Calculated properties

Crystal  Symmetry  System  Theory  Result
wurtzite Si0.5Ge0.5  P63mc  +3.6% biaxial strain in the (0001) plane  LDA  energy relative to the unstrained cell 33.24 meV/atom; mean in-plane stress, positive in tension 6.650 GPa
niobium titanium oxide (NbTi3O8)  Pmm2  -1.2% biaxial strain in the (010) plane  MACE-MPA-0 (machine-learned potential)  energy relative to the unstrained cell 2.471 meV/atom; mean in-plane stress, positive in tension -1.849 GPa
ordered ZnS0.875Se0.125  P3m1  +1.5% biaxial strain in the (0001) plane, other dimensions held  Stillinger-Weber (force field)  energy relative to the unstrained cell 4.775 meV/atom; mean in-plane stress, positive in tension 2.490 GPa
tin selenide (SnSe2)  -  2D sheet, +1.5% biaxial strain in its plane  PET-OMAD-S (machine-learned potential)  energy relative to the unstrained cell 4.256 meV/atom; mean in-plane stress, positive in tension 1.050 N/m
sodium cadmium tin selenide (Na2CdSnSe4)  C2/m  -2.25% biaxial strain in the (010) plane  PET-OMAD-S (machine-learned potential)  energy relative to the unstrained cell 5.731 meV/atom; mean in-plane stress, positive in tension -1.756 GPa
gallium titanium oxide (Ga2TiO5)  C2/c  +1.6% uniaxial strain along [010]  GFN1-xTB (tight binding)  energy relative to the unstrained cell 1.565 meV/atom; uniaxial stress, positive in tension 3.120 GPa
Ru6Ge2Si  P-6  +0.5% biaxial strain in the (0001) plane  PET-OMAD-S (machine-learned potential)  energy relative to the unstrained cell 0.811 meV/atom; mean in-plane stress, positive in tension 1.866 GPa
bismuth manganese iron oxide (Bi2MnFeO6)  R3  +3% biaxial strain in the (0001) plane, other dimensions held  SevenNet-l3i5 (machine-learned potential)  energy relative to the unstrained cell 19.54 meV/atom; mean in-plane stress, positive in tension 7.648 GPa
ordered Mg0.25Cd0.25Zn0.5S  P3m1  -2% uniaxial strain along [0001]  PET-OMAD-S (machine-learned potential)  energy relative to the unstrained cell 2.351 meV/atom; uniaxial stress, positive in tension -1.750 GPa
ordered Cd0.5Hg0.5S0.75Se0.25  P3m1  +1% biaxial strain in the (10-10) plane  PBE  energy relative to the unstrained cell 1.109 meV/atom; mean in-plane stress, positive in tension 0.670 GPa
Mn3CoNi4 intermetallic  Cmmm  +1.6% biaxial strain in the (001) plane, other dimensions held  PET-OMat-S (machine-learned potential)  energy relative to the unstrained cell 6.495 meV/atom; mean in-plane stress, positive in tension 5.404 GPa
WZ GaAs  -  +3.6% uniaxial strain along [11-20]  r²SCAN  energy relative to the unstrained cell 10.27 meV/atom; uniaxial stress, positive in tension 4.027 GPa
Hf3NbO8  Pm-3m  +3% biaxial strain in the (001) plane  PET-OMat-S (machine-learned potential)  energy relative to the unstrained cell 33.21 meV/atom; mean in-plane stress, positive in tension 16.02 GPa
PtPdSi  Amm2  +0.8% biaxial strain in the (001) plane  PET-MAD-S 1.6 (machine-learned potential)  energy relative to the unstrained cell 0.913 meV/atom; mean in-plane stress, positive in tension 1.284 GPa
Ge4SnSiN8  R3m  +0.5% biaxial strain in the (0001) plane  PET-OMat-S+D3(BJ) (machine-learned potential)  energy relative to the unstrained cell 0.867 meV/atom; mean in-plane stress, positive in tension 2.694 GPa
NbMoGe2Si2  F222  -1.5% uniaxial strain along [100]  CHGNet 0.3.0 (machine-learned potential)  energy relative to the unstrained cell 0.837 meV/atom; uniaxial stress, positive in tension -0.930 GPa